DFT results

Calculations on Ba2Te2SeS3 [Fmm2] with PET-OMAD-S (machine-learned potential) yield a shear modulus (Hill average) of 16.19 GPa, a Young's modulus (Hill average) of 42.74 GPa, a highest zone-centre vibration of the computed cell of 205.3 cm⁻¹, a Poisson's ratio (Hill average) of 0.320, a longitudinal speed of sound in a polycrystal of 3.426 km/s and a transverse speed of sound in a polycrystal of 1.763 km/s.
With PET-MAD-S 1.6 (machine-learned potential), we obtain for TlPN2 [Fd-3m] a shear modulus (Hill average) of 106.7 GPa, a Young's modulus (Hill average) of 271.6 GPa, an elastic constant C11 of 285.0 GPa, an elastic constant C12 of 155.6 GPa, an elastic constant C44 of 149.2 GPa and a Poisson's ratio (Hill average) of 0.272.
With GGA-PBEsol, we obtain for the magnesium calcium telluride MgCaTe2 [#123] a shear modulus (Hill average) of 27.35 GPa, a Young's modulus (Hill average) of 68.04 GPa, an elastic constant C11 of 79.79 GPa, an elastic constant C12 of 34.05 GPa and an elastic constant C13 of 18.89 GPa.
With GGA-PBEsol, we obtain for InGaPBi [#156] a shear modulus (Hill average) of 23.96 GPa, a Young's modulus (Hill average) of 62.27 GPa, an elastic constant C11 of 86.79 GPa, an elastic constant C12 of 40.64 GPa, an elastic constant C13 of 25.90 GPa and an elastic constant C33 of 108.3 GPa.